Simulation summary

Formula  Symmetry  System  Method  Remark  Result
3C-SiC  F-43m  nickel at the silicon position, in its lowest form at each charge  hybrid DFT (HSE06)  it may have changed its form; not checked against measurements  Fermi level above EV at which the stable charge state changes between 0 and -1, for the lowest-energy defect orientation at -1% strain under uniaxial stress along [110] 0.952 eV
diamond cubic Si  -  silver at a substitutional site, in its lowest form at each charge  hybrid DFT (HSE06)  the spin is unsure; it may have changed its form; a charge isn't stable at this strain  Fermi level above EV at which the stable charge state changes between -1 and -2, for the lowest-energy defect orientation at -1% strain under uniaxial stress along [110] 1.057 eV
zinc-blende GaAs  -  boron at the arsenic position, in its lowest form at each charge  hybrid DFT (HSE06)  it may have changed its form  Fermi level above EV at which the stable charge state changes between 0 and -2, for the lowest-energy defect orientation at -1% strain under uniaxial stress along [110] 0.090 eV